Simulation summary

monoclinic FGeH3 (space group P2_1/c) by rVV10 → mean atomic volume 12 Å^3/atom
Pt3BiSb2 (space group Cmcm) by PBEsol → mean atomic volume 21 Å^3/atom
hexagonal BiPbRb (space group P6_3mc) by PET-MAD-S 1.6+D3(BJ) (machine-learned potential) → mean atomic volume 41 Å^3/atom
tetragonal MoNb9 (space group P4/mmm) by SevenNet-l3i5 (machine-learned potential) → mean atomic volume 18 Å^3/atom